Computed values

## the aqueous oxidation of the In-P bond of In(OH)2(H2O)-PH2 (a cluster model of InP) by Cl2, 3 further explicit waters, etchant at 1 mol/L, multistep oxidation
r2SCAN-D4/SMD//B3LYP-D4 results
remark: this method missed its lab check; a lower path may exist; the metal has fewer neighbors than in many solids, so may react far more easily than its film; the metal may hold too few waters; ωB97M-V's barriers on metals are below measured ones
largest free energy barrier at 25 °C measured from the reactants or any preceding minimum: 10.6 kJ/mol
log₁₀(k_TST/s⁻¹) per bond (25 °C, [etchant] = 1 M): 10.9

## Ta–O bond cleavage in TaO(OH)2-OTaO(OH)2 (a cluster model of Ta2O5) by H3PO4 in aqueous solution, explicit solvation by 6 extra H2O, etchant conc. 1 M, alternate mechanism to the lowest found, via initial addition of the new ligand to the metal
ωB97M-V/C-PCM//B3LYP-D4 results
remark: this method missed its lab check; the metal has fewer neighbors than in many solids, so may react far more easily than its film; the metal may hold too few waters; ωB97M-V's barriers on metals are below measured ones; forms with a further bridge, which can be much lower, were left out
largest free energy barrier at 25 °C measured from the reactants or any preceding minimum: 77.5 kJ/mol

## aqueous oxidation of the Si-Si bond of SiF3-SiH2PH2 (a cluster model of phosphorus-doped silicon) by H2O2, extra explicit H2O: 3, etchant: 1 mol/L, reaction type: multistep oxidation
PBE0-D3(BJ)/SMD//B3LYP-D4 results
remark: this method missed its lab check
largest free energy barrier at 25 °C measured from the reactants or any preceding minimum: 41.9 kJ/mol
log₁₀(k_TST/s⁻¹) per bond (25 °C, [etchant] = 1 M): 5.5

## Ga–N bond cleavage in GaCl2(H2O)-NHGa(OH)2(H2O) (a cluster model of GaN) by H3PO4 in aqueous solution, explicit solvation by 3 further H2O, 1 mol dm⁻³ etchant, mechanism in which the metal first coordinates the new ligand
LC-ωPBE-D3(BJ)/SMD//B3LYP-D4 results
remark: this method missed its lab check; the metal has fewer neighbors than in many solids, so may react far more easily than its film; the metal may hold too few waters; ωB97M-V's barriers on metals are below measured ones; forms with a further bridge, which can be much lower, were left out
largest free energy barrier at 25 °C measured from the reactants or any preceding minimum: 65.4 kJ/mol
log₁₀(k_TST/s⁻¹) per bond (25 °C, [etchant] = 1 M): 1.3

## Hf-N scission by H3PO4 at an oxidized Hf nitride surface (aqueous, cluster model HfF3-NHHf(OH)3), explicit solvation by 3 further H2O, 1 mol dm⁻³ etchant, mechanism in which the metal first coordinates the new ligand
ωB97M-V/SMD//B3LYP-D4 results
remark: this method missed its lab check; the metal has fewer neighbors than in many solids, so may react far more easily than its film; the metal may hold too few waters; ωB97M-V's barriers on metals are below measured ones; forms with a further bridge, which can be much lower, were left out
largest free energy barrier at 25 °C measured from the reactants or any preceding minimum: 67.4 kJ/mol
log₁₀(k_TST/s⁻¹) per bond (25 °C, [etchant] = 1 M): 1.0

## aqueous cleavage of the Zn-O bond of Zn(OH)(H2O)2-OGa(OH)2(H2O) (a cluster model of an oxide of In, Ga, Zn or Sn, such as IGZO or ITO) by HF with H3O⁺, pathway via initial coordination of the entering group to the metal, an alternative to the lowest one located, 3 additional explicit waters, preassembled etchant at 1 mol/L
ωB97M-V/C-PCM//B3LYP-D4 results
remark: this method missed its lab check; the metal has fewer neighbors than in many solids, so may react far more easily than its film; the metal may hold too few waters; ωB97M-V's barriers on metals are below measured ones; forms with a further bridge, which can be much lower, were left out
largest free energy barrier at 25 °C measured from the reactants or any preceding minimum: 45.8 kJ/mol

## reaction in which aqueous H2O2 retains its O–O bond while splitting the Zr–N bond of a ZrF3-NHZr(OH)3 cluster mimicking an oxidized zirconium nitride surface, explicit solvation by 3 further H2O, 1 mol dm⁻³ etchant, mechanism in which the metal first coordinates the new ligand
r2SCAN-D4/SMD//B3LYP-D4 results
remark: this method missed its lab check; the metal has fewer neighbors than in many solids, so may react far more easily than its film; the metal may hold too few waters; ωB97M-V's barriers on metals are below measured ones; forms with a further bridge, which can be much lower, were left out
largest free energy barrier at 25 °C measured from the reactants or any preceding minimum: 57.8 kJ/mol
log₁₀(k_TST/s⁻¹) per bond (25 °C, [etchant] = 1 M): 2.7

## Si-Si bond cleavage in Si(SiH3)(OH)2-SiH3 (a cluster model of silicon) by OH⁻ in aqueous solution, with 1 more explicit water and 1 M etchant, adduct-forming associative path
LC-ωPBE-D3(BJ)/SMD//B3LYP-D4 results
remark: this method missed its lab check; with so few waters the barrier may be far off
largest free energy barrier at 25 °C measured from the reactants or any preceding minimum: 41.9 kJ/mol
log₁₀(k_TST/s⁻¹) per bond (25 °C, [etchant] = 1 M): 5.5

## HF2⁻-induced Si–C bond scission in Si(CH3)(OH)2–CH3 (low-k OSG cluster model) in aqueous solution, 3 extra explicit water molecules, etchant 1 M, non-lowest alternative pathway, dissociative route
LC-ωPBE-D3(BJ)/SMD//B3LYP-D4 results
remark: this method missed its lab check; rough, as a constrained structure stands in for a saddle
largest free energy barrier at 25 °C measured from the reactants or any preceding minimum: 178.8 kJ/mol

## Si-Si bond cleavage in Si(OH)3-SiH(SiH3)2 (a cluster model of silicon) by OH⁻ in aqueous solution, plus 3 explicit H2O, etchant conc. 1 M, proceeding associatively
ωB97M-V/C-PCM//B3LYP-D4 results
remark: this method missed its lab check
largest free energy barrier at 25 °C measured from the reactants or any preceding minimum: 49.4 kJ/mol
log₁₀(k_TST/s⁻¹) per bond (25 °C, [etchant] = 1 M): 4.1

## aqueous cleavage of the Ti-N bond of Ti(OH)3-NHTi(OH)3 (a cluster model of the oxidised surface of a nitride of Ti) by acetic acid, explicit solvation by 3 further H2O, 1 mol dm⁻³ etchant, mechanism in which the metal first coordinates the new ligand
ωB97M-V/C-PCM//B3LYP-D4 results
remark: this method missed its lab check; the metal has fewer neighbors than in many solids, so may react far more easily than its film; the metal may hold too few waters; ωB97M-V's barriers on metals are below measured ones; forms with a further bridge, which can be much lower, were left out
largest free energy barrier at 25 °C measured from the reactants or any preceding minimum: 27.4 kJ/mol
log₁₀(k_TST/s⁻¹) per bond (25 °C, [etchant] = 1 M): 8.0

## the aqueous cleavage of the Si-C bond of SiF3-CH2OH (a cluster model of a low-k film, as made or after a plasma) by HF, 3 further explicit waters, etchant at 1 mol/L, an alternative to the lowest path found, associative path
LC-ωPBE-D3(BJ)/SMD//B3LYP-D4 results
remark: this method missed its lab check
largest free energy barrier at 25 °C measured from the reactants or any preceding minimum: 127.1 kJ/mol